formula, space group, theory, result
hexagonal Zr₄AuGaC₂ (zirconium gold gallium carbide), P6̄m2, r2SCAN meta-GGA, electric field gradient V_zz at C 0.11 ×10²¹ V/m²
Fe2Pd5Pt, Pbam, r2SCAN meta-GGA, electric field gradient V_zz at Pt -4.79 ×10²¹ V/m²; η_Q(Pt) 0.26